Calculated properties

Task: estimate the r2SCAN+rVV10 result for NdIn2Bi (P4/mmm, no. 123).
Answer: density 8.84 g/cm³, energy above competing phases 40 meV/atom and states at Fermi level 0.46 per eV per atom

Task: estimate the r2SCAN meta-GGA result for LiInSn2 (P212121).
Answer: density 5.08 g/cm³, energy above competing phases 77 meV/atom and cohesive energy 2.77 eV/atom

Task: estimate the r2SCAN meta-GGA result for Be2InF7 (C2/m).
Answer: density 2.70 g/cm³, energy above competing phases 43 meV/atom and cohesive energy 4.80 eV/atom

Q: What does r2SCAN meta-GGA give for TlCuS (P4/nmm)?
A: The density is 7.79 g/cm³, the energy above competing phases is 22 meV/atom and the cohesive energy is 3.31 eV/atom.

Task: estimate the r2SCAN meta-GGA result for potassium dicyanamide (P1, no. 1).
Answer: density 2.17 g/cm³, energy above competing phases 13 meV/atom and cohesive energy 5.32 eV/atom

As measured, LiCoO2 (R-3m) has a density of 5.1 g/cm³.
Task: estimate the r2SCAN meta-GGA result for lithium cobalt oxide (P2_1/m, no. 11) (no spin).
Answer: density 5.11 g/cm³ and cohesive energy 4.71 eV/atom

Task: estimate the r2SCAN meta-GGA result for YbMoO4Cl (C2/m, no. 12).
Answer: density 5.18 g/cm³, energy above competing phases -18 meV/atom and cohesive energy 5.45 eV/atom

Q: What does r2SCAN+rVV10 give for AcSe (P63/mmc)?
A: The density is 7.99 g/cm³, the cohesive energy is 5.42 eV/atom and the states at Fermi level is 0.076 per eV per atom.

Task: estimate the r2SCAN+rVV10 result for RbKPdS6 (C2/m, no. 12).
Answer: density 3.20 g/cm³ and cohesive energy 3.37 eV/atom

Q: What does DFT (PBE) give for lithium auride (F-43m, no. 216)?
A: The density is 6.52 g/cm³ and the cohesive energy is 2.41 eV/atom.

As measured, TlCl3 (C2/m) has a density of 4.7 g/cm³ (monoclinic) and a cohesive energy of 2.23 eV per atom (heats of formation).
Task: estimate the r2SCAN+rVV10 result for thallium(III) chloride (C2/m, no. 12).
Answer: density 4.66 g/cm³, energy above competing phases -76 meV/atom and cohesive energy 2.51 eV/atom

In the lab, Sr2GeSe4 (Ama2) shows a density of 4.66 g/cm³ (orthorhombic, calculated from lattice parameters).
Task: estimate the r2SCAN+rVV10 result for γ-Sr2GeSe4.
Answer: density 4.66 g/cm³, energy above competing phases -12 meV/atom and cohesive energy 4.19 eV/atom

Task: estimate the DFT (PBE) result for IrSnBi3Br2 (C2/m, no. 12).
Answer: density 7.32 g/cm³, energy above competing phases 16 meV/atom and cohesive energy 3.32 eV/atom

Q: What does r2SCAN+U give for Rb2MnClF4 (P4/mmm)?
A: The density is 2.84 g/cm³ and the energy above competing phases is 123 meV/atom.

Q: What does r2SCAN+U give for Cs4NiO2Br3 (C2/m)?
A: The density is 3.60 g/cm³ and the energy above competing phases is 48 meV/atom.

Q: What does r2SCAN meta-GGA give for TlHgF3 (Pm-3m, no. 221)?
A: The density is 8.27 g/cm³, the energy above competing phases is 54 meV/atom and the cohesive energy is 2.74 eV/atom.